DFT results

* adsorption structure of CF3COOH on bare, non-hydroxylated m-ZrO2(-111), coverage 0.75 per nm², reacted: split into C2O2F3 (on Zr) and H (on O), 1 O-H bond opened: HSE06-D3//r2SCAN+rVV10 (remark: not checked against measurements; other products may be lower) ΔE_ads, reactive, from the gas phase (exothermic < 0) -2.84 eV